Calculated properties

According to r2SCAN meta-GGA, Cu2Pt3Mg (Cmmm) has a real part of the dielectric function at 633 nm of -7.6 and an Im(ε) at 633 nm of 17. According to r2SCAN meta-GGA, CuTi4N2S (P-6m2) has a real part of the dielectric function at 633 nm of -1.5 and an Im(ε) at 633 nm of 18. At the r2SCAN meta-GGA level, cubic Laves phase Co2Sc shows a real part of the dielectric function at 633 nm of -7.0 and an Im(ε) at 633 nm of 22. According to r2SCAN+rVV10, tetradymite-type Hf2PTe2 has a real part of the dielectric function at 633 nm of 11 and an Im(ε) at 633 nm of 7.0. According to r2SCAN meta-GGA, La2Au2Al3 (C2/m) has a real part of the dielectric function at 633 nm of -5.9 and an Im(ε) at 633 nm of 20. According to r2SCAN meta-GGA, SnPt6Cr (P4/mmm) has a real part of the dielectric function at 633 nm of -2.0 and an Im(ε) at 633 nm of 30. At the r2SCAN meta-GGA level, ZnNi3Sc4 (P4/mmm) shows a real part of the dielectric function at 633 nm of 1.3 and an Im(ε) at 633 nm of 7.4. According to r2SCAN meta-GGA, Rh4Hf3Si4 (Immm) has a real part of the dielectric function at 633 nm of 6.0 and an Im(ε) at 633 nm of 22. According to r2SCAN meta-GGA, Sc3InS (Pm-3m) has a real part of the dielectric function at 633 nm of -0.53 and an Im(ε) at 633 nm of 26. According to r2SCAN meta-GGA, rock-salt holmium monoselenide (Fm-3m) has a real part of the dielectric function at 633 nm of -6.3 and an Im(ε) at 633 nm of 2.1. At the r2SCAN meta-GGA level, Cu8PdCa3 (R3m) shows a real part of the dielectric function at 633 nm of -6.5 and an Im(ε) at 633 nm of 10. At the r2SCAN meta-GGA level, V2TaTi2B6 (Cmmm) shows a real part of the dielectric function at 633 nm of 4.4 and an Im(ε) at 633 nm of 21. At the r2SCAN meta-GGA level, TaLiH4 (P4/mmm) shows a real part of the dielectric function at 633 nm of -0.88 and an Im(ε) at 633 nm of 14. At the r2SCAN meta-GGA level, CdTb2Ge2 (P4/mbm) shows a real part of the dielectric function at 633 nm of 13 and an Im(ε) at 633 nm of 18. According to r2SCAN meta-GGA, Ca2AgIn7 (P-4m2) has a real part of the dielectric function at 633 nm of -3.1 and an Im(ε) at 633 nm of 32. According to r2SCAN meta-GGA, Zr6C2NSe3 (C2/m) has a real part of the dielectric function at 633 nm of 2.9 and an Im(ε) at 633 nm of 8.6. At the r2SCAN meta-GGA level, TiHf2P2 (P4/mbm) shows a real part of the dielectric function at 633 nm of 2.1 and an Im(ε) at 633 nm of 16. At the r2SCAN meta-GGA level, Hf6NiIr5 (Immm) shows a real part of the dielectric function at 633 nm of -0.73 and an Im(ε) at 633 nm of 12. At the r2SCAN meta-GGA level, Ir4WTi5 (P4/mmm) shows a real part of the dielectric function at 633 nm of 3.1 and an Im(ε) at 633 nm of 23. At the r2SCAN+rVV10 level, In2CuAsSe2 (I-4m2) shows a real part of the dielectric function at 633 nm of 9.3 and an Im(ε) at 633 nm of 4.4. According to r2SCAN meta-GGA, CaPd2Sb (R-3m) has a real part of the dielectric function at 633 nm of -5.9 and an Im(ε) at 633 nm of 8.9. At the r2SCAN meta-GGA level, Ga4Ir3 (R-3m) shows a real part of the dielectric function at 633 nm of 2.8 and an Im(ε) at 633 nm of 15. According to r2SCAN meta-GGA, CuPtSbS2 (Cmc21) has a real part of the dielectric function at 633 nm of 7.0 and an Im(ε) at 633 nm of 14. At the r2SCAN meta-GGA level, In5PtBa (P4/mmm) shows a real part of the dielectric function at 633 nm of -15 and an Im(ε) at 633 nm of 19. According to r2SCAN meta-GGA, ZnRu5Nb4 (P4/mmm) has a real part of the dielectric function at 633 nm of 14 and an Im(ε) at 633 nm of 31. According to r2SCAN meta-GGA, ordered CaMg1.5Cd0.5 (P63/mmc) has a real part of the dielectric function at 633 nm of -16 and an Im(ε) at 633 nm of 9.2. According to r2SCAN meta-GGA, La2AuGa3 (Pmm2) has a real part of the dielectric function at 633 nm of 1.6 and an Im(ε) at 633 nm of 13. At the r2SCAN meta-GGA level, PtFe3Sc2 (P63/mmc) shows a real part of the dielectric function at 633 nm of -6.2 and an Im(ε) at 633 nm of 19. At the r2SCAN meta-GGA level, AgCaSb (P-62m) shows a real part of the dielectric function at 633 nm of 21 and an Im(ε) at 633 nm of 11. According to r2SCAN meta-GGA, SnGa3 (Fm-3m) has a real part of the dielectric function at 633 nm of -59 and an Im(ε) at 633 nm of 21. At the r2SCAN meta-GGA level, ZnPt2ScCa (I-4m2) shows a real part of the dielectric function at 633 nm of 0.55 and an Im(ε) at 633 nm of 10. At the r2SCAN meta-GGA level, AlMnY (Imma) shows a real part of the dielectric function at 633 nm of -3.9 and an Im(ε) at 633 nm of 16.